Relaxed structures from a DFT study of C substituting for Si at the coincidence interface of Si-terminated CoSi2(111) with bcc Ta(110)

They can include metastable forms and reference structures, such as a clean host or a free molecule. Learned potentials proposed many of the starting structures, and made any amorphous part.

A periodic cell (CCo40Si79Ta64), relaxed in r2SCAN with the first 46 atoms held:
184
Lattice="-7.5171 6.51 0 -11.2757 -6.51 0 -0.9638 0.3663 21.6601" pbc="T T T"
Co -14.222 -3.535 0.444
Co -8.584 -0.28 0.444
Si -12.315 -4.67 0.644
Si -6.677 -1.415 0.644
Si -8.768 -4.629 0.677
Si -3.13 -1.374 0.677
Si -12.531 1.862 0.696
Si -6.893 5.117 0.696
Si -10.67 -1.389 0.8
Si -14.338 -1.29 0.833
Si -5.032 1.866 0.8
Si -8.7 1.965 0.833
Ta -9.664 -2.753 18.799
Ta -4.026 0.502 18.799
Ta -12.078 1.443 18.819
Ta -6.44 4.698 18.819
Ta -12.563 -4.245 18.931
Ta -6.924 -0.99 18.931
Ta -17.401 0.978 18.903
Ta -14.606 2.638 18.903
Ta -11.763 4.233 18.903
Ta -8.968 5.893 18.903
Ta -15.198 -3.142 18.991
Ta -12.2 -1.425 18.959
Ta -14.822 -0.315 18.952
Ta -9.559 0.113 18.991
Ta -6.562 1.83 18.959
Ta -9.183 2.94 18.952
Si -11.538 -5.493 20.914
Si -13.61 -2.161 20.919
Si -5.9 -2.238 20.914
Si -7.972 1.094 20.919
Si -15.421 1.192 20.938
Si -9.783 4.447 20.938
Si -9.727 -1.806 21.067
Si -11.273 0.977 21.098
Si -4.089 1.449 21.067
Si -5.635 4.232 21.098
Co -11.519 -3.186 21.329
Co -5.881 0.069 21.329
Co -7.893 -3.146 21.434
Co -13.409 0.112 21.387
Co -2.255 0.109 21.434
Co -7.771 3.367 21.387
Co -17.198 -0.037 21.517
Co -11.56 3.218 21.517
Si -10.673 -3.503 2.19
Si -6.942 -3.503 2.171
Si -16.321 -0.277 2.226
Si -1.309 -0.256 2.178
Si -12.572 -0.231 2.235
Si -5.024 -0.246 2.185
Si -10.686 2.992 2.228
Si -6.928 3.011 2.239
Si -14.574 -3.455 2.577
Si -8.944 -0.195 2.573
Co -8.824 -4.596 2.94
Co -12.613 -4.545 2.894
Co -6.968 -1.276 2.863
Co -3.189 -1.332 2.967
Co -12.6 1.937 2.97
Co -6.963 5.172 2.962
Co -10.786 -1.363 3.069
Co -14.452 -1.279 3.119
Co -5.125 1.886 3.074
Co -8.822 1.981 3.111
Si -10.722 -5.678 3.71
Si -8.818 -2.433 3.748
Si -5.091 -2.401 3.75
Si -3.199 0.811 3.826
Si -14.461 0.879 3.822
Si -8.837 4.136 3.842
Si -12.609 -2.413 3.912
Si -6.963 0.849 3.889
Si -10.76 0.88 3.861
Si -5.117 4.118 3.861
Si -8.806 -4.618 5.245
Si -6.948 -1.312 5.221
Si -12.617 -4.61 5.253
Si -3.217 -1.341 5.299
Si -12.617 1.926 5.301
Si -6.97 5.141 5.29
Si -14.474 -1.331 5.41
Si -10.752 -1.299 5.357
Si -8.828 1.936 5.399
Si -5.087 1.909 5.373
Co -10.733 -5.716 5.99
Co -8.793 -2.377 6.018
Co -5.137 -2.424 6.057
Co -14.476 0.849 6.15
Co -6.94 0.796 6.198
Co -3.183 0.842 6.154
Co -10.74 0.866 6.171
Co -8.845 4.108 6.17
Co -5.095 4.093 6.165
Co -12.601 -2.474 6.255
Si -10.622 -3.544 6.539
Si -7.026 -3.505 6.866
Si -5.032 -0.29 6.931
Si -16.385 -0.22 6.887
Si -12.617 -0.236 6.934
Si -8.873 -0.233 6.891
Si -1.307 -0.242 6.862
Si -10.762 3.048 6.879
Si -6.964 3 6.922
Si -14.537 -3.516 6.97
Si -10.812 -5.682 8.274
Si -5.283 -2.509 8.277
Si -8.88 -2.341 8.284
Si -7.071 0.839 8.391
Si -3.135 0.831 8.413
Si -14.532 0.922 8.418
Si -10.761 0.896 8.434
Si -8.844 4.149 8.407
Si -5.126 4.128 8.427
Si -12.88 -2.32 8.482
Co -10.967 -3.427 8.666
Co -12.608 -0.211 9.324
Co -16.453 -0.071 9.258
Co -6.922 2.903 9.341
Co -10.852 3.333 9.283
Co -14.648 -3.491 9.444
Co -7.113 -3.453 9.369
Co -4.578 -0.699 9.394
Co -1.325 -0.271 9.41
Co -8.888 -0.178 9.354
C -10.346 5.156 9.492
Si -9.248 -4.33 9.673
Si -10.739 -1.518 9.683
Si -12.512 -4.478 9.842
Si -5.083 1.477 9.812
Si -12.583 1.955 9.836
Si -9.005 2.112 9.82
Si -6.814 -1.157 9.916
Si -14.607 -1.144 9.854
Si -6.864 5.111 9.877
Ta -10.429 5.044 11.645
Ta -10.972 -3.437 11.767
Ta -8.339 -1.87 11.814
Ta -18.855 0.249 11.769
Ta -7.999 0.956 11.842
Ta -2.74 1.385 11.784
Ta -13.226 3.532 11.77
Ta -13.61 -2.34 11.863
Ta -16.252 -1.029 11.889
Ta -10.873 -0.553 11.945
Ta -13.439 0.554 11.865
Ta -10.665 2.247 11.876
Ta -7.856 3.832 11.888
Ta -5.414 -0.157 11.953
Ta -15.96 1.775 11.954
Ta -5.282 2.731 11.951
Ta -12.495 -4.3 14.168
Ta -15.074 -3.073 14.246
Ta -9.682 -2.667 14.205
Ta -12.272 -1.449 14.231
Ta -6.888 -1.042 14.23
Ta -14.852 -0.232 14.249
Ta -9.443 0.196 14.244
Ta -4.033 0.609 14.23
Ta -17.443 0.99 14.204
Ta -12.038 1.405 14.228
Ta -6.65 1.81 14.238
Ta -14.6 2.641 14.233
Ta -9.232 3.038 14.222
Ta -11.81 4.262 14.166
Ta -6.411 4.659 14.228
Ta -8.979 5.888 14.161
Ta -11.117 -3.496 16.52
Ta -8.268 -1.86 16.546
Ta -5.475 -0.235 16.53
Ta -18.845 0.175 16.513
Ta -13.455 0.568 16.545
Ta -2.624 1.4 16.53
Ta -16.027 1.805 16.537
Ta -10.621 2.224 16.548
Ta -13.197 3.44 16.531
Ta -7.82 3.825 16.535
Ta -10.385 5.07 16.511
Ta -13.682 -2.27 16.584
Ta -16.258 -1.038 16.56
Ta -10.863 -0.642 16.558
Ta -8.047 0.982 16.594
Ta -5.229 2.619 16.57

A periodic cell (CCo40Si79Ta64), relaxed in r2SCAN with the first 46 atoms held:
184
Lattice="-7.5171 6.51 0 -11.2757 -6.51 0 -0.9638 0.3663 21.6601" pbc="T T T"
Co -14.222 -3.535 0.444
Co -8.584 -0.28 0.444
Si -12.315 -4.67 0.644
Si -6.677 -1.415 0.644
Si -8.768 -4.629 0.677
Si -3.13 -1.374 0.677
Si -12.531 1.862 0.696
Si -6.893 5.117 0.696
Si -10.67 -1.389 0.8
Si -14.338 -1.29 0.833
Si -5.032 1.866 0.8
Si -8.7 1.965 0.833
Ta -9.664 -2.753 18.799
Ta -4.026 0.502 18.799
Ta -12.078 1.443 18.819
Ta -6.44 4.698 18.819
Ta -12.563 -4.245 18.931
Ta -6.924 -0.99 18.931
Ta -17.401 0.978 18.903
Ta -14.606 2.638 18.903
Ta -11.763 4.233 18.903
Ta -8.968 5.893 18.903
Ta -15.198 -3.142 18.991
Ta -12.2 -1.425 18.959
Ta -14.822 -0.315 18.952
Ta -9.559 0.113 18.991
Ta -6.562 1.83 18.959
Ta -9.183 2.94 18.952
Si -11.538 -5.493 20.914
Si -13.61 -2.161 20.919
Si -5.9 -2.238 20.914
Si -7.972 1.094 20.919
Si -15.421 1.192 20.938
Si -9.783 4.447 20.938
Si -9.727 -1.806 21.067
Si -11.273 0.977 21.098
Si -4.089 1.449 21.067
Si -5.635 4.232 21.098
Co -11.519 -3.186 21.329
Co -5.881 0.069 21.329
Co -7.893 -3.146 21.434
Co -13.409 0.112 21.387
Co -2.255 0.109 21.434
Co -7.771 3.367 21.387
Co -17.198 -0.037 21.517
Co -11.56 3.218 21.517
Si -10.686 -3.48 2.194
Si -6.96 -3.48 2.173
Si -16.333 -0.25 2.224
Si -12.584 -0.194 2.241
Si -5.041 -0.221 2.186
Si -1.322 -0.23 2.178
Si -10.708 3.026 2.223
Si -6.945 3.041 2.237
Si -14.583 -3.409 2.573
Si -8.963 -0.156 2.568
Co -8.842 -4.573 2.947
Co -12.628 -4.515 2.888
Co -6.988 -1.251 2.854
Co -3.206 -1.297 2.966
Co -12.618 1.987 2.989
Co -6.977 5.206 2.963
Co -10.798 -1.33 3.068
Co -14.46 -1.235 3.119
Co -5.137 1.924 3.066
Co -8.849 2.023 3.095
Si -10.744 -5.646 3.726
Si -8.831 -2.402 3.744
Si -5.107 -2.346 3.782
Si -14.474 0.922 3.836
Si -6.988 0.887 3.842
Si -3.217 0.852 3.817
Si -8.857 4.177 3.832
Si -5.131 4.164 3.848
Si -12.624 -2.376 3.909
Si -10.782 0.924 3.862
Si -6.976 -1.245 5.214
Si -12.649 -4.563 5.255
Si -8.831 -4.571 5.257
Si -3.227 -1.262 5.303
Si -12.644 2.035 5.329
Si -7 5.204 5.293
Si -14.489 -1.256 5.405
Si -10.779 -1.241 5.354
Si -8.897 2.012 5.372
Si -5.139 1.982 5.355
Co -10.781 -5.663 6.021
Co -8.809 -2.325 6.012
Co -5.14 -2.277 6.126
Co -7.042 0.878 6.124
Co -3.23 0.916 6.144
Co -5.112 4.166 6.143
Co -12.62 -2.421 6.249
Co -14.494 0.922 6.163
Co -10.784 0.934 6.17
Co -8.876 4.169 6.151
Si -10.638 -3.478 6.534
Si -14.56 -3.431 6.945
Si -7.014 -3.423 6.879
Si -16.41 -0.156 6.891
Si -12.643 -0.186 6.939
Si -8.928 -0.188 6.873
Si -1.393 -0.199 6.916
Si -10.774 3.115 6.909
Si -6.994 3.077 6.883
Si -5.132 -0.075 6.954
Si -10.874 -5.685 8.308
Si -5.209 -2.387 8.337
Si -8.914 -2.294 8.272
Si -7.19 0.917 8.325
Si -14.555 1 8.433
Si -10.797 0.951 8.434
Si -3.215 1.026 8.414
Si -8.841 4.155 8.404
Si -5.123 4.201 8.408
Si -12.91 -2.298 8.486
Co -10.989 -3.438 8.666
Co -7.062 -3.333 9.336
Co -12.629 -0.18 9.317
Co -8.977 -0.167 9.342
Co -16.481 -0.019 9.263
Co -6.866 2.973 9.266
Co -10.834 3.342 9.32
Co -1.487 -0.273 9.383
Co -14.7 -3.42 9.462
Co -5.257 0.805 9.455
Si -9.207 -4.278 9.64
Si -10.789 -1.529 9.683
Si -12.556 -4.457 9.838
Si -14.61 -1.08 9.849
Si -3.788 -0.882 9.81
Si -12.604 1.987 9.828
Si -8.956 2.104 9.824
Si -6.963 5.175 9.796
Si -6.82 -1.038 9.87
C -6.575 1.65 10.717
Ta -10.949 -3.496 11.751
Ta -13.561 -2.393 11.808
Ta -8.309 -1.951 11.772
Ta -16.257 -1.126 11.829
Ta -18.843 0.16 11.789
Ta -2.674 1.223 11.75
Ta -5.104 2.589 11.824
Ta -13.193 3.485 11.814
Ta -7.717 3.66 11.812
Ta -5.41 -0.204 11.914
Ta -13.429 0.521 11.868
Ta -8.082 0.814 11.95
Ta -15.948 1.699 11.912
Ta -10.64 2.167 11.861
Ta -10.878 -0.623 11.963
Ta -10.271 4.887 11.95
Ta -12.47 -4.355 14.157
Ta -15.036 -3.133 14.212
Ta -9.667 -2.719 14.192
Ta -12.272 -1.515 14.218
Ta -6.861 -1.099 14.231
Ta -14.847 -0.295 14.22
Ta -3.996 0.535 14.214
Ta -17.426 0.923 14.178
Ta -12.03 1.344 14.24
Ta -14.592 2.581 14.213
Ta -9.187 2.972 14.237
Ta -11.776 4.199 14.22
Ta -6.356 4.581 14.191
Ta -8.928 5.827 14.201
Ta -9.443 0.13 14.289
Ta -6.583 1.752 14.292
Ta -11.102 -3.528 16.512
Ta -8.26 -1.891 16.541
Ta -16.24 -1.069 16.541
Ta -5.459 -0.261 16.532
Ta -18.826 0.152 16.516
Ta -13.456 0.54 16.541
Ta -2.606 1.374 16.534
Ta -16.019 1.774 16.526
Ta -13.191 3.408 16.526
Ta -7.79 3.787 16.534
Ta -10.36 5.033 16.532
Ta -13.667 -2.299 16.573
Ta -10.87 -0.681 16.563
Ta -8.039 0.957 16.602
Ta -10.609 2.185 16.562
Ta -5.195 2.591 16.564

A periodic cell (CCo40Si79Ta64), relaxed in r2SCAN with the first 46 atoms held:
184
Lattice="-7.5171 6.51 0 -11.2757 -6.51 0 -0.9638 0.3663 21.6601" pbc="T T T"
Co -14.222 -3.535 0.444
Co -8.584 -0.28 0.444
Si -12.315 -4.67 0.644
Si -6.677 -1.415 0.644
Si -8.768 -4.629 0.677
Si -3.13 -1.374 0.677
Si -12.531 1.862 0.696
Si -6.893 5.117 0.696
Si -10.67 -1.389 0.8
Si -14.338 -1.29 0.833
Si -5.032 1.866 0.8
Si -8.7 1.965 0.833
Ta -9.664 -2.753 18.799
Ta -4.026 0.502 18.799
Ta -12.078 1.443 18.819
Ta -6.44 4.698 18.819
Ta -12.563 -4.245 18.931
Ta -6.924 -0.99 18.931
Ta -17.401 0.978 18.903
Ta -14.606 2.638 18.903
Ta -11.763 4.233 18.903
Ta -8.968 5.893 18.903
Ta -15.198 -3.142 18.991
Ta -12.2 -1.425 18.959
Ta -14.822 -0.315 18.952
Ta -9.559 0.113 18.991
Ta -6.562 1.83 18.959
Ta -9.183 2.94 18.952
Si -11.538 -5.493 20.914
Si -13.61 -2.161 20.919
Si -5.9 -2.238 20.914
Si -7.972 1.094 20.919
Si -15.421 1.192 20.938
Si -9.783 4.447 20.938
Si -9.727 -1.806 21.067
Si -11.273 0.977 21.098
Si -4.089 1.449 21.067
Si -5.635 4.232 21.098
Co -11.519 -3.186 21.329
Co -5.881 0.069 21.329
Co -7.893 -3.146 21.434
Co -13.409 0.112 21.387
Co -2.255 0.109 21.434
Co -7.771 3.367 21.387
Co -17.198 -0.037 21.517
Co -11.56 3.218 21.517
Si -10.673 -3.493 2.186
Si -6.948 -3.498 2.175
Si -16.333 -0.27 2.227
Si -12.583 -0.237 2.241
Si -5.031 -0.242 2.185
Si -1.315 -0.245 2.171
Si -10.688 2.984 2.23
Si -6.944 3.021 2.236
Si -14.606 -3.446 2.573
Si -8.95 -0.191 2.576
Co -8.831 -4.587 2.944
Co -12.622 -4.518 2.863
Co -6.967 -1.266 2.883
Co -3.19 -1.333 2.952
Co -12.61 1.926 2.965
Co -6.976 5.183 2.968
Co -10.788 -1.357 3.078
Co -14.478 -1.28 3.134
Co -5.162 1.892 3.077
Co -8.825 1.977 3.134
Si -10.737 -5.664 3.706
Si -5.086 -2.418 3.73
Si -8.824 -2.429 3.759
Si -3.196 0.828 3.758
Si -14.475 0.881 3.828
Si -8.838 4.133 3.842
Si -12.625 -2.395 3.908
Si -10.768 0.883 3.876
Si -6.987 0.857 3.947
Si -5.145 4.132 3.886
Si -12.615 -4.578 5.21
Si -6.96 -1.332 5.237
Si -8.82 -4.61 5.254
Si -3.181 -1.347 5.264
Si -12.634 1.901 5.301
Si -7.016 5.163 5.304
Si -14.52 -1.319 5.427
Si -10.759 -1.286 5.368
Si -8.851 1.941 5.433
Si -5.145 1.964 5.367
Co -10.768 -5.698 5.993
Co -5.1 -2.461 6.03
Co -8.793 -2.374 6.036
Co -3.178 0.909 6.037
Co -14.502 0.855 6.162
Co -10.759 0.872 6.193
Co -8.873 4.12 6.18
Co -5.173 4.105 6.216
Co -12.62 -2.456 6.257
Co -6.973 0.796 6.324
Si -10.633 -3.525 6.53
Si -4.994 -0.278 6.539
Si -14.583 -3.467 6.936
Si -7.001 -3.49 6.896
Si -16.429 -0.202 6.904
Si -1.396 -0.221 6.894
Si -12.631 -0.212 6.962
Si -8.928 -0.243 6.969
Si -10.754 3.044 6.97
Si -7.061 3.02 7.031
Si -10.902 -5.684 8.277
Si -8.924 -2.364 8.303
Si -5.22 -2.428 8.315
Si -3.323 0.972 8.306
Si -14.59 0.924 8.425
Si -12.95 -2.305 8.472
Si -10.76 0.917 8.508
Si -5.28 4.15 8.501
Si -8.965 4.195 8.473
Co -11.035 -3.452 8.646
Co -5.418 -0.138 8.639
Si -7.403 0.981 8.578
Co -12.681 -0.207 9.335
Co -16.538 -0.061 9.27
Co -7.127 -3.485 9.403
Co -9.061 -0.303 9.413
Co -1.538 -0.136 9.353
Co -10.801 3.247 9.384
Co -14.736 -3.409 9.455
Co -7.229 3.056 9.49
Si -9.305 -4.329 9.68
Si -10.867 -1.572 9.675
Si -3.69 -0.989 9.666
Si -5.305 1.749 9.705
Si -6.935 -1.204 9.835
Si -12.6 1.963 9.833
Si -12.612 -4.404 9.861
Si -14.672 -1.103 9.86
Si -7.067 5.264 9.853
C -9.09 3.076 10.521
Ta -8.008 1.028 11.514
Ta -10.989 -3.431 11.786
Ta -13.621 -2.344 11.833
Ta -8.346 -1.884 11.802
Ta -5.379 -0.177 11.767
Ta -18.874 0.274 11.828
Ta -2.711 1.313 11.812
Ta -10.599 2.181 11.799
Ta -13.216 3.502 11.786
Ta -16.288 -1.039 11.886
Ta -10.87 -0.566 11.911
Ta -13.465 0.544 11.856
Ta -10.287 4.94 11.856
Ta -15.981 1.756 11.955
Ta -5.184 2.68 11.966
Ta -7.741 3.885 11.985
Ta -6.855 -1.038 14.136
Ta -12.492 -4.297 14.188
Ta -9.672 -2.656 14.199
Ta -12.263 -1.451 14.213
Ta -14.844 -0.236 14.241
Ta -9.409 0.195 14.171
Ta -4.051 0.573 14.191
Ta -17.435 0.994 14.225
Ta -12.022 1.384 14.21
Ta -6.657 1.786 14.166
Ta -14.588 2.644 14.204
Ta -11.798 4.233 14.174
Ta -8.973 5.874 14.221
Ta -15.059 -3.09 14.252
Ta -9.224 3.017 14.259
Ta -6.37 4.653 14.286
Ta -11.107 -3.487 16.521
Ta -8.254 -1.849 16.521
Ta -10.851 -0.644 16.546
Ta -5.482 -0.24 16.502
Ta -18.836 0.18 16.534
Ta -13.446 0.559 16.539
Ta -2.625 1.391 16.532
Ta -16.012 1.819 16.532
Ta -10.618 2.202 16.55
Ta -13.193 3.43 16.517
Ta -10.393 5.058 16.527
Ta -13.674 -2.28 16.578
Ta -16.241 -1.041 16.568
Ta -8.043 0.984 16.559
Ta -5.228 2.601 16.556
Ta -7.816 3.817 16.554

A periodic cell (CCo40Si79Ta64), relaxed in r2SCAN with the first 46 atoms held:
184
Lattice="-7.5171 6.51 0 -11.2757 -6.51 0 -0.9638 0.3663 21.6601" pbc="T T T"
Co -14.222 -3.535 0.444
Co -8.584 -0.28 0.444
Si -12.315 -4.67 0.644
Si -6.677 -1.415 0.644
Si -8.768 -4.629 0.677
Si -3.13 -1.374 0.677
Si -12.531 1.862 0.696
Si -6.893 5.117 0.696
Si -10.67 -1.389 0.8
Si -14.338 -1.29 0.833
Si -5.032 1.866 0.8
Si -8.7 1.965 0.833
Ta -9.664 -2.753 18.799
Ta -4.026 0.502 18.799
Ta -12.078 1.443 18.819
Ta -6.44 4.698 18.819
Ta -12.563 -4.245 18.931
Ta -6.924 -0.99 18.931
Ta -17.401 0.978 18.903
Ta -14.606 2.638 18.903
Ta -11.763 4.233 18.903
Ta -8.968 5.893 18.903
Ta -15.198 -3.142 18.991
Ta -12.2 -1.425 18.959
Ta -14.822 -0.315 18.952
Ta -9.559 0.113 18.991
Ta -6.562 1.83 18.959
Ta -9.183 2.94 18.952
Si -11.538 -5.493 20.914
Si -13.61 -2.161 20.919
Si -5.9 -2.238 20.914
Si -7.972 1.094 20.919
Si -15.421 1.192 20.938
Si -9.783 4.447 20.938
Si -9.727 -1.806 21.067
Si -11.273 0.977 21.098
Si -4.089 1.449 21.067
Si -5.635 4.232 21.098
Co -11.519 -3.186 21.329
Co -5.881 0.069 21.329
Co -7.893 -3.146 21.434
Co -13.409 0.112 21.387
Co -2.255 0.109 21.434
Co -7.771 3.367 21.387
Co -17.198 -0.037 21.517
Co -11.56 3.218 21.517
Si -10.682 -3.496 2.199
Si -6.949 -3.499 2.174
Si -16.322 -0.262 2.225
Si -12.569 -0.223 2.232
Si -5.032 -0.232 2.185
Si -1.311 -0.244 2.175
Si -10.699 3.009 2.221
Si -6.935 3.029 2.234
Si -14.571 -3.436 2.575
Si -8.949 -0.178 2.569
Co -12.624 -4.543 2.906
Co -6.976 -1.27 2.861
Co -8.833 -4.585 2.952
Co -3.195 -1.312 2.959
Co -12.603 1.944 2.969
Co -6.964 5.193 2.959
Co -10.783 -1.351 3.072
Co -14.447 -1.262 3.111
Co -5.126 1.91 3.063
Co -8.838 2.006 3.091
Si -10.733 -5.661 3.731
Si -5.093 -2.39 3.734
Si -8.822 -2.42 3.76
Si -3.22 0.824 3.836
Si -14.465 0.894 3.82
Si -6.976 0.869 3.834
Si -5.119 4.145 3.842
Si -8.843 4.16 3.824
Si -12.608 -2.404 3.907
Si -10.762 0.894 3.866
Si -6.94 -1.275 5.218
Si -12.658 -4.598 5.273
Si -8.814 -4.593 5.262
Si -3.221 -1.316 5.293
Si -12.613 1.938 5.303
Si -6.979 5.188 5.282
Si -14.464 -1.297 5.395
Si -10.749 -1.285 5.358
Si -8.873 1.988 5.367
Si -5.12 1.963 5.354
Co -10.775 -5.68 6.026
Co -5.106 -2.408 6.028
Co -8.775 -2.347 6.038
Co -14.474 0.865 6.143
Co -7.004 0.879 6.108
Co -8.854 4.15 6.143
Co -5.092 4.151 6.136
Co -12.604 -2.456 6.244
Co -3.269 0.849 6.187
Co -10.74 0.878 6.186
Si -10.615 -3.502 6.558
Si -14.551 -3.463 6.936
Si -6.988 -3.489 6.861
Si -5.199 -0.286 6.901
Si -16.395 -0.168 6.876
Si -12.61 -0.218 6.939
Si -8.87 -0.209 6.885
Si -1.366 -0.227 6.899
Si -10.741 3.07 6.891
Si -6.969 3.07 6.877
Si -10.859 -5.678 8.313
Si -5.175 -2.514 8.281
Si -8.785 -2.302 8.318
Si -7.108 0.973 8.303
Si -14.509 0.949 8.414
Si -3.127 0.974 8.398
Si -8.821 4.166 8.399
Si -5.108 4.228 8.393
Si -12.872 -2.324 8.479
Si -10.692 0.905 8.46
Co -10.949 -3.431 8.693
Co -16.449 -0.024 9.244
Co -7.017 -3.459 9.329
Co -6.052 -0.746 9.322
Co -12.566 -0.224 9.32
Co -6.85 3.032 9.262
Co -10.753 3.257 9.28
Co -14.688 -3.457 9.437
Co -1.512 -0.277 9.443
Co -8.769 -0.16 9.403
Si -9.182 -4.289 9.655
Si -10.68 -1.5 9.667
Si -5.153 1.426 9.733
Si -14.59 -1.1 9.847
Si -3.851 -0.992 9.766
Si -12.541 1.943 9.8
Si -8.888 2.142 9.845
Si -6.931 5.216 9.815
Si -12.535 -4.452 9.87
C -7.261 -0.317 10.676
Ta -8.224 -1.984 11.542
Ta -10.929 -3.453 11.75
Ta -13.586 -2.376 11.824
Ta -18.857 0.231 11.81
Ta -2.728 1.326 11.8
Ta -13.175 3.474 11.755
Ta -7.814 3.834 11.843
Ta -16.256 -1.089 11.851
Ta -10.809 -0.58 11.946
Ta -5.463 -0.174 11.87
Ta -13.394 0.521 11.858
Ta -15.91 1.679 11.924
Ta -10.68 2.255 11.86
Ta -5.272 2.667 11.924
Ta -8.132 1.022 12.009
Ta -10.32 5.012 11.966
Ta -12.475 -4.31 14.166
Ta -15.056 -3.097 14.222
Ta -9.652 -2.704 14.174
Ta -12.252 -1.484 14.208
Ta -6.877 -1.073 14.232
Ta -14.835 -0.261 14.229
Ta -4.033 0.579 14.228
Ta -17.419 0.967 14.192
Ta -12.033 1.375 14.239
Ta -14.585 2.602 14.197
Ta -9.215 3.025 14.246
Ta -11.804 4.239 14.216
Ta -6.384 4.635 14.224
Ta -8.954 5.887 14.23
Ta -9.46 0.154 14.305
Ta -6.623 1.795 14.275
Ta -11.103 -3.505 16.51
Ta -8.265 -1.88 16.539
Ta -5.469 -0.248 16.533
Ta -18.826 0.175 16.528
Ta -13.447 0.548 16.543
Ta -2.614 1.391 16.535
Ta -16.016 1.793 16.523
Ta -13.202 3.424 16.525
Ta -7.806 3.816 16.548
Ta -10.377 5.053 16.538
Ta -13.671 -2.284 16.571
Ta -16.243 -1.049 16.551
Ta -10.864 -0.665 16.562
Ta -8.042 0.976 16.6
Ta -10.619 2.21 16.572
Ta -5.21 2.606 16.565
